Calculated properties

Pb5Sn2Se7 in P-1, No. 2, neutral Se monovacancy (next to 5 Pb and 1 Sn), 28-atom simulation cell by LDA → computed gap between the highest occupied and lowest unoccupied levels 0.000 eV
ZrSn2Se6 in P-3m1, No. 164, neutral Se self-interstitial, 36-atom simulation cell by LDA → computed gap between the highest occupied and lowest unoccupied levels 0.000 eV